* Ni6Zn2C (Fm-3m, #225), neutral missing Ni atom, simulation box of 36 atoms: DFT-HSE06 DOS within ~0.4 eV of EF 0.179 states/eV per atom
* RbKAuSb (Amm2, #38), Pb on the Au site, 1 in every 8 substituted: DFT-r2SCAN lattice parameter a 7.053 Å, unit cell dimension b 10.78 Å, lattice parameter c 7.795 Å, average distance from the dopant site to its 2 nearest neighbors 3.013 Å, volume change per atom 2.586 %
* MnAgIn2S4 (I-42m, #121): MACE-MPA-0 (machine-learned potential) G_VRH 12.32 GPa, VRH Young's modulus 33.99 GPa, elastic stiffness coefficient c11 59.02 GPa, elastic stiffness coefficient c12 39.11 GPa, elastic stiffness coefficient c13 40.77 GPa, elastic stiffness coefficient c33 64.92 GPa
* La3Ga6Si5Ge (R3, #146): PET-OMat-S (machine-learned potential) mean atomic volume 22 Å³/atom
* Zn6S2Se3Te (P-4m2), neutral Te-on-Se antisite (site 1 of 2), 24-atom cell, from the pure elements: DFT-r2SCAN E_form 0.8 eV
* GeSb2SeTe3 (Cm), Li substituting for Ge (next to 3 Te), 1 in 6: rVV10 lattice parameter a 7.411 Å, unit cell dimension b 4.287 Å, lattice parameter c 27.51 Å, average distance from the dopant site to its 3 nearest neighbors 2.820 Å, volume change per atom -0.714 %
* TaRuRhGe (I-4m2), (100) surface, 4.0 Å film: BEEF-vdW DOS within ~0.2 eV of EF 0.611 states/eV per atom
* BaMnN3(1 0 0) (Cmcm, #63), 8.3 Å thick film: DFT-HSE06 (remark: doubtful: it includes the strain energy of another functional's geometry) specific surface energy 0.7 J/m2
* PtNi8(1 0 0) (I4/mmm, #139), 11.2 Å thick film: DFT-PBEsol mean NN distance 2.410 Å, distance between the top and bottom atomic planes of the slab 9.767 Å, shortest interatomic distance d_min 2.334 Å
* ordered Sn0.25Ge0.5Si0.25Te0.5S1.5 (P1, #1): DFT-PBEsol average distance d_avg from S to the 2 nearest atoms 2.271 Å
* YHBrI (P-3m1, #164), two-dimensional (2D) nanosheet, 1L nanosheet: rVV10 cleavage energy 0.3 J/m2
* CaPtCuGa2 (I-4m2, #119): r²SCAN+SOC (remark: doubtful: it includes the strain energy of another functional's geometry) ΔHf -0.6 eV per atom
* Y3CoTe(1 1 0) (P21/m, #11), 10.4 Å thick film: DFT-PBEsol DOS within ~0.2 eV of EF 1.005 states/eV per atom
* VCo4Ga3, (100)-cut slab, ~8 Å slab cut parallel to {110} of the cubic parent structure, with Cu occupying the outermost Co sites: DFT-PBEsol net magnetic moment μ 0.1 μ_B/atom
* RbLaS2(11-20) (R-3m, #166), 6.4 Å thick film: SCAN+rVV10 (remark: doubtful: it includes the strain energy of another functional's geometry) specific surface energy 0.8 J/m2
* SrTiSi2O7 (Cmcm, #63), Sn on the Si site, 1 in every 8 substituted: DFT-r2SCAN (remark: doubtful: the cell isn't fully relaxed) substitution energy 5.6 eV
* CaBiO3 (R3, #146), Sn on the Bi site (site 1 of 2), 1 in every 6 substituted: DFT (LDA) total spin moment per cell 0.996 μB, maximum site-projected spin moment 0.169 μB
* MgZrAuAg (F-43m, #216), neutral Zr-on-Mg antisite, simulation box of 32 atoms: DFT-PBEsol DOS within ~0.4 eV of EF 0.603 states/eV per atom
* Cd3HgTe4 (P3m1), (11-20) surface, 9.2 Å film: HISS theoretical E_gap 2.4 eV; vs expt.: Cd0.75Hg0.25Te (alloy, F-43m): optical gap = 1.15 eV (film, electrodeposited as x = 0.72, annealed at 300 C with Hg loss, optical absorption)
* Y2RuCo (Fm-3m), (110) surface, 14.1 Å film: DFT-r2SCAN (remark: doubtful: the cells may be in different spin or electronic states, so their differences needn't come from the stated change) work function 3.6 eV
* Pt2Sn5(10-11) (R-3m, #166), 11.7 Å thick film: optB86b-vdW work function 4.3 eV
* Pt5Zn2Al (Pbam), Ag substituting for Pt (next to 1 Al, 7 Pt and 4 Zn), 1 in 20: DFT-PBEsol DOS within ~0.4 eV of EF 0.338 states/eV per atom
* FeIr2(11-20) (P-3m1, #164), 6.7 Å thick film: DFT-PBEsol net magnetic moment μ 0.9 μ_B/atom
* CsHO(1 0 0) (Pnma, #62), 8.8 Å thick film: DFT-PBEsol specific surface energy 0.2 J/m2
* W3MoN4 (Pmn21): HISS DOS within ~0.4 eV of EF 0.414 states/eV per atom
* Fe6Pd8CoNi (Cmmm, #65): DFT-HSE06 DOS within ~0.4 eV of EF 0.312 states/eV per atom, spin polarization P close to the Fermi level -39.10 %, maximum site-projected spin moment 3.629 μB
* CaCo4In6(0 0 1) (I-42m, #121), 9.5 Å thick film: DFT-HSE06 (remark: doubtful) spin polarization P close to the Fermi level 18.59 %
* SrMg2In6(1 0 0) (Immm, #71), 6.7 Å thick film: DFT-r2SCAN mean NN distance 2.925 Å, shortest interatomic distance d_min 2.759 Å
* Rb2KNbO4 (I-42m, #121), Ca on the K site, 1 in every 4 substituted: OFR2 (remark: doubtful: the moment doesn't fit the electron count, so bands are partly filled on this k-mesh) total spin moment per cell 0.778 μB, maximum site-projected spin moment 0.079 μB
* Y2ScN3(0 1 0) (Immm, #71), 9.5 Å thick film: DFT (LDA) conduction band minimum below the vacuum level 3.4 eV
* U2Ir2Sn (P4/mbm, #127): N12 net magnetic moment μ 0.4 μ_B/atom
* MgMoRh2 (P4/mmm, #123), In on the Mg site, 1 in every 8 substituted: r²SCAN+SOC DOS within ~0.4 eV of EF 0.607 states/eV per atom